DFT results

formula & space group & case & measured & method & remark & ω_max(Γ) [cm^-1] \\
\hline
C & Fd-3m, cubic & +3% (110) biaxial strain & unstrained C (diamond, Fd-3m): highest zone-centre phonon 1331 cm⁻¹ (Raman) & AIREBO (force field) & without LO-TO splitting & 1559 \\
ordered W0.5Mo0.5S2 & P-6m2, hexagonal & under biaxial strain of +1.5% in the (0001) plane, other dimensions fixed & - & PBE+D3(BJ) & without LO-TO splitting & 459 \\